Computed values

CdHgZn2S4 (P3m1); DFT (PBE); ΔHf: -0.6 eV/atom
AlF3 (Cmcm); DFT (PBE); ΔHf: -3.5 eV/atom; vs lab value: AlF3 (hexagonal, R-3c): formation enthalpy -1510.4 kJ/mol (298 K)